DFT results

formula, case, method, remark, Si 2p binding energy shift with respect to the same atom without the defect [eV]
SiO2 on Si(001), "Si atom (bonded to 1 P at 2.29 Å and 3 Si at 2.34 to 2.41 Å; bonded to the added P; 1.9 Å into the Si from the interface) at a Si dangling bond (backed by three Si, a model of the Pb1 centre) with P in place of the Si (charge 0; 0.6 Å into the Si from the interface) in a stack", r2SCAN ΔSCF on HSE06 geometries, atoms' shifts narrowly missed their lab check; one small model of the interface; the frozen core made Si's shifts 12% too large in test molecules, 0.37